First-principles data

Sr₂CdBiSb (Cmc2₁) / B3PW91 (remark: doubtful: it includes the strain energy of another functional's geometry) / enthalpy of mixing ΔH_mix from the Cmc21 end members Sr₂CdSb₂ and Sr₂CdBi₂ 1.688 meV per atom